First-principles data

crystal, space group, system, method, remark, result
CrB-type ZrNi, -, "(010) surface, 19.7 Å thick layer", PBEsol, -, density of states within about 0.2 eV of the Fermi level 0.850 states/eV per atom
TaNb2N3, Amm2, "(010) surface, 7.3 Å thick layer", PBEsol, -, density of states within about 0.2 eV of the Fermi level 0.546 states/eV per atom
FeCoB, Fmmm, "(110) surface, 7.1 Å thick layer", r2SCAN+rVV10, -, density of states within about 0.2 eV of the Fermi level 0.598 states/eV per atom; spin polarisation near the Fermi level -42.85 %; largest spin moment on one atom 2.953 μB
NiIn2, I4/mcm, -, RPBE, doubtful, density of states within about 0.2 eV of the Fermi level 0.461 states/eV per atom
Fe5PtNi4, Pmmm, "(110) surface, 8.4 Å thick layer", AM05, -, density of states within about 0.2 eV of the Fermi level 0.918 states/eV per atom; spin polarisation near the Fermi level -63.99 %; largest spin moment on one atom 2.966 μB
eta2-AlCu, -, "(010) surface, 6.0 Å thick layer", LDA, doubtful, density of states within about 0.2 eV of the Fermi level 0.342 states/eV per atom
Ni3Sn4, C2/m, "(110) surface, 3.9 Å thick layer", PBE, -, density of states within about 0.2 eV of the Fermi level 0.779 states/eV per atom
TiMo3N2, Imm2, "(010) surface, 8.4 Å thick layer", PW91, -, density of states within about 0.2 eV of the Fermi level 0.602 states/eV per atom
ThCoSi3, I4mm, -, r2SCAN+rVV10, -, density of states within about 0.2 eV of the Fermi level 0.313 states/eV per atom
W2Mo, I4/mmm, -, optB88-vdW, -, density of states within about 0.2 eV of the Fermi level 0.537 states/eV per atom
WMoSi4, -, "(100) slab, thickness ≈ 8 Å, indexed as {001} in the underlying tetragonal cell, Ge substituted for the outermost Si", PBEsol, -, density of states within about 0.2 eV of the Fermi level 0.532 states/eV per atom
Pt2Sn3, P6_3/mmc, "(0001) surface, 6.5 Å thick layer", r²SCAN, doubtful, density of states within about 0.2 eV of the Fermi level 0.429 states/eV per atom
RuRh, R-3m, "(11-20) surface, 6.7 Å thick layer", revPBE, -, density of states within about 0.2 eV of the Fermi level 1.491 states/eV per atom
TiWRuCu, P4mm, "(110) surface, 6.6 Å thick layer", r²SCAN, -, density of states within about 0.2 eV of the Fermi level 0.944 states/eV per atom
Cu3Sn, P6_3/mmc, "(10-10) surface, 9.7 Å thick layer", PBEsol, -, density of states within about 0.2 eV of the Fermi level 0.382 states/eV per atom
Ag2InSn, P2_1/m, -, PBEsol, -, density of states within about 0.2 eV of the Fermi level 0.334 states/eV per atom
PdPt, P4/nmm, "(100) surface, 4.1 Å thick layer", r²SCAN, -, density of states within about 0.2 eV of the Fermi level 2.283 states/eV per atom
NbNiSi, P42/mmc, "(101) surface, 13.2 Å film", AM05, -, density of states within about 0.2 eV of the Fermi level 0.882 states/eV per atom
Cu2Sb, -, "(001) slab, approx. thickness 12 Å, As instead of the outermost Sb", rev-vdW-DF2, -, density of states within about 0.2 eV of the Fermi level 0.444 states/eV per atom
CuO, P4_2/mmc, "(101) surface, 10.1 Å thick layer", PBEsol, -, density of states within about 0.2 eV of the Fermi level 0.597 states/eV per atom
rock-salt ZrN, -, "(001) surface, 11.5 Å thick layer", PBE, -, density of states within about 0.2 eV of the Fermi level 0.355 states/eV per atom
Ta2TiC3, Immm, "(001) surface, 14.0 Å thick layer", LDA, -, density of states within about 0.2 eV of the Fermi level 0.336 states/eV per atom
TiSi, -, "(110) film, about 7 Å thick", PBE, -, density of states within about 0.2 eV of the Fermi level 0.933 states/eV per atom
PtCuAl3, P3m1, "(11-20) surface, 8.4 Å thick layer", PBE, -, density of states within about 0.2 eV of the Fermi level 0.289 states/eV per atom